1. InGa6AlN8 [F-43m], neutral In interstitial, 32-atom cell, from the pure elements: DFT-PBEsol defect formation energy 9.33 eV
2. ordered Sc0.5Al0.5N [Pmc21, No. 26], Hg dopant on an Al site, on 1 of 8 sublattice sites: rev-vdW-DF2 (remark: doubtful: it includes the strain energy of another functional's geometry) substitution energy 6.07 eV
3. Ta4V9 [R-3m], Cr substituting for V (6-fold site), 1 in 36: DFT (r2SCAN) lattice parameter along the a axis 4.969 Å, unit-cell edge length c 27.11 Å, ⟨d⟩ from the doped site to its 6 NNs 2.480 Å, per-atom volume change ΔV/V0 -0.209 %
4. CaPd2GeSi [P4/nmm, No. 129], neutral antisite Ge on the Pd sublattice (4-fold site), supercell size: 40 atoms: r²SCAN+SOC mean density of states in a window of roughly ±0.4 eV centred on EF 0.403 states/eV per atom
5. Cr4SnSe8 [R-3m, No. 166], neutral Se vacancy (site 2 of 2), supercell size: 26 atoms, reference: pure elements: DFT-PBEsol (remark: doubtful: the cells may differ in a second way, such as a distortion that only some of them made, so their differences needn't come from the stated change) defect formation energy 1.66 eV
6. ordered InTe0.4Se0.2S0.4 (11-20) surface [R-3m, No. 166], d_slab = 6.2 Å: PET-OMAD-S (machine-learned potential) specific surface energy 0.33 J/m²
7. SnPS3 [P21/c], C substituting for P, 1 in 8: DFT (r2SCAN) lattice parameter along the a axis 6.523 Å, b 7.549 Å, unit-cell edge length c 11.42 Å, ⟨d⟩ from the doped site to its 4 NNs 1.842 Å, per-atom volume change ΔV/V0 -2.884 %
8. TeAsCl [P63mc, No. 186], two-dimensional (2D) nanosheet, 5-layer stack: rVV10 energy of cleavage 0.82 J/m²